Calculated properties

r2SCAN+rVV10 predicts that oxygen-deficient antipolar Pbca ZrO2 with cation fractions of 12.5% Y and 6.25% Ge compensated by vacancies at 3.12% of the oxygen positions (0 GPa, Zr26Y4Ge2O62 quasirandom supercell, single configuration) (remark: not checked against measurements; the polar phase is strongly distorted) has a total energy relative to the ferroelectric orthorhombic phase (Pca21) of 2.1 meV per formula unit.
HSE06-D3(BJ)//r2SCAN+rVV10 gives the etch step (*O)2SiF2 + HCl(g) + NH3(g) → (*O)SiClF2 + *OH + NH3(g) (HCl breaking the Si-O back bond, with NH3 as the proton's relay; once the site has reacted with 1 HF) on α-cristobalite SiO2(101) with 4.9 single silanols per nm² (1.63 nm² cell) (remark: not checked against measurements; a better way to the gas may need less) a desorption energy E_des of the volatile product of 0.73 eV.
HSE06 (relaxed in HSE06) + transition-state theory with r2SCAN prefactors gives H at an interstitial site in amorphous In-Ga-Zn oxide (In:Ga:Zn = 1:4:1 at. ratio) (averaged over sites) (remark: a learned potential made the glass; not checked against measurements; in r2SCAN it would probably ionise first at some sites) a common logarithm of the jump frequency in s⁻¹ for the lowest-barrier H migration step among metal cations, charge state -1, at 100 °C of 0.9.
r2SCAN gives a Zn atom (bonded to 4 O; 3.61 Å from the defect) at an O vacancy holding two H (charge +2; as one H on metal and a hydroxyl; the missing O was bonded to 1 Ga and 3 Zn; nearest metals Ga at 1.7 Å, Zn at 2.1 Å, Zn at 2.1 Å, Zn at 2.3 Å and Zn at 3.4 Å) in a-GaZnO (Ga:Zn = 1:5) (remark: not checked against measurements; a learned potential made the glass; without the cell's charged background, about 0.2 eV higher per unit of positive charge; with the core hole its sign may differ) an initial-state chemical shift of the Zn 1s binding energy from its mean in the defect-free film of -0.18 eV and an initial-state ΔBE(Zn 1s) vs. the same atom without the defect of 0.03 eV.
HSE06-D3(BJ) on r2SCAN+rVV10 geometries predicts that a SnSSe (S-Sn-Se from the bottom) on SnS2 bilayer in AbC BcA stacking (stacking listed bottom to top, anions in uppercase, layers strained to a common in-plane lattice constant) (remark: not checked against measurements) has an electrostatic potential difference (vacuum above minus vacuum below) of 318.4 mV.
harmonic transition-state theory on RPBE//rev-vdW-DF2 gives the reaction Rh(Cp)* → Rh(cyclo[CCHCHCHCH])* + H* on Rh(111) (remark: an adsorbate's ring lies on the surface, and has nearly left its metal) a log10 of the reverse reaction rate per site in s⁻¹ at unit coverages and 300 °C of 6.9.
BEEF-vdW on rescaled rev-vdW-DF2 geometries gives Pd substituting for one Nb atom at a depth of 2.2 Å in Nb(110) (remark: the same calculation in rev-vdW-DF2 missed its lab check on pure metals) a substitutional energy of Pd at the Nb site (μ_Pd and μ_Nb from the pure solids) of -0.20 eV and a segregation energy relative to the equivalent site 4.6 Å below the surface (negative if this site is favored) of 0.54 eV.
PBEsol predicts that the band of the skeletal bend at CH bonded to two C and Ru (mixed with the antisymmetric Ru-C stretch of CH bonded to two C and Ru; 2 modes per cell) at the reacting site after the step O-H* + RuCp2 → O-Ru(C5H5)* + CpH on hydroxylated α-Al2O3(0001), with 15.3 bridging OH per nm² (1.4 nm² cell) (remark: not checked against measurements; the product may have lower forms) has an out-of-plane IR intensity per cell of 6.8 km/mol.
rev-vdW-DF2 predicts that the reaction TiCl4(g) + 2 (CH3)3CNH2(g) → TiN(s) + CH3C(CH2)CH3(g) + CH3C(CH3)NH(g) + CH3(g) + 4 HCl(g) (remark: this method missed its lab check, putting depositions too far uphill) has a reaction energy (electronic) of 5.50 eV, a Gibbs reaction energy at 200 °C, all gases at 1 bar each of 2.04 eV, a Gibbs reaction energy at 300 °C, all gases at 1 bar each of 1.46 eV and a Gibbs reaction energy at 400 °C, all gases at 1 bar each of 0.88 eV.
r2SCAN ΔSCF on r2SCAN+rVV10 geometries gives a surface Zr atom (bonded to 6 O, and to Cl of the adsorbate; 1.7 Å below the adsorbate-free surface's top heavy atom; one of 2 alike) beside intact adsorbed Si2Cl6 on hydroxylated monoclinic ZrO2(-111), with 4.5 bridging OH per nm² (coverage 0.75 per nm²) (remark: its lab check passed, but had no case like this; partly dissociated, with a bond stretched by over 18%; its calibration, in a metal, may not carry over; a bond of the surface opens; less sure for a transition metal in a compound) a Zr 3d5/2 binding energy (referenced to the vacuum level of the adsorbate-free surface, calibrated to one measured line) of 186.29 eV.
harmonic transition-state theory on r2SCAN+rVV10//rev-vdW-DF2 gives SiH3CH3* → SiH2CH3* + H*, Co/Si-terminated CoSi(100), 3.2 Me-amd nm⁻² precoverage (1.56 nm² cell, Me-amd: N,N'-dimethylacetamidinate) (remark: the same calculation in rev-vdW-DF2 missed its lab check on clean surfaces' barriers; the layer has a lower arrangement that the search missed; the slab's lower magnetic state isn't used) a log10(sr) at 300 °C, with sr the reactive sticking coefficient without blocking by the layer of -3.6.
harmonic transition-state theory on optB88-vdW//rev-vdW-DF2 predicts that the reaction MoH2Cp2* → MoH2(Cp)* + (Cp)* on Mo(110) precovered with 10.3 CO per nm² (1.75 nm² cell) (remark: the same calculation in rev-vdW-DF2 missed its lab check on clean surfaces' barriers; an adsorbate's ring lies on the surface, and has nearly left its metal; an adsorbed state may be short-lived; the saddle has no imaginary mode on a rigid slab; may be too fast, as any rise to the separated fragments isn't counted) has a log10 kf(200 °C) in s⁻¹ of 7.0, a log10 kf(300 °C) in s⁻¹ of 8.1 and a log10 kf(400 °C) in s⁻¹ of 8.8.